[DFT (PBEsol)] HgSr2O3 [R-3m, no. 166]: m_h* (harmonic average over directions) = 1.178 mₑ, polycrystalline shear modulus in the Voigt-Reuss-Hill approximation = 17.54 GPa, E_VRH = 48.76 GPa, c11 = 102.1 GPa, c12 = 44.44 GPa
[PET-OMat-S (machine-learned potential)] Ga6N2P2BiSb [P1]: B_0 = 73 GPa
[DFT (PBEsol)] Tl2Se [P-3m1, no. 164] (remark: without LO-TO splitting): highest phonon wavenumber at q = 0 (without LO–TO splitting) = 100 cm^-1
[r²SCANh] CuKCs4O2S [P4/mmm, no. 123]: theoretical direct band gap = 1.936 eV
[hybrid DFT (HSE06)] Cu2AgAsO4 [I-42m, no. 121] (remark: doubtful: it relaxed to a cell whose proportions differ from the given one's by over 8%): formation energy = -0.73 eV per atom
[DFT (PBEsol)] RuNbV2 [P4/mmm, no. 123]: mean atomic volume = 14.0 Å³ per atom
[hybrid DFT (HSE06)] Sc2GeSb2Te7 [P-3m1, no. 164]: theoretical bandgap = 0.65 eV
[AM05] Ge3Si11 [R3m, no. 160] (remark: doubtful: it includes the strain energy of another functional's geometry): formation energy = 0.02 eV per atom
[hybrid DFT (HSE06)] Y2Rh3Ge [R-3m]: mean atomic volume = 17.5 Å³ per atom
[DFT-LDA] SnSiO4 [Pnc2, no. 30]: mean atomic volume = 9.7 Å³ per atom
[rev-vdW-DF2] Al2Ga2S5Se [C2]: theoretical bandgap = 1.13 eV
[hybrid DFT (HSE06)] Al2CaO4 [P21/m, no. 11], -0.8% biaxial strain in the (001) plane: theoretical direct band gap = 6.920 eV, E(ε) − E(0) = 1.726 meV atom⁻¹, direction-averaged in-plane stress σ_ip (positive for tension) = -3.392 GPa
[DFT-LDA] ZnCdMg2Se4 [Amm2, no. 38]: m_h* (harmonic average over directions) = 0.364 mₑ
[DFT (PBEsol)] NiCu2SiSe4 [Fmm2, no. 42]: density = 5.587 g/cm³, average distance from each atom to its closest neighbor = 2.322 angstrom, cell parameter a = 7.637 angstrom, b = 7.648 angstrom, lattice parameter c = 10.78 angstrom, average of the 4 shortest interatomic distances from the Ni site = 2.306 angstrom
[PET-OMat-S (machine-learned potential)] Al2CuAg [R3m, no. 160]: B_0 = 99 GPa
[SevenNet-l3i5 (machine-learned potential)] ThCd2S4 [Cmmm, no. 65]: mean atomic volume = 25.1 Å³ per atom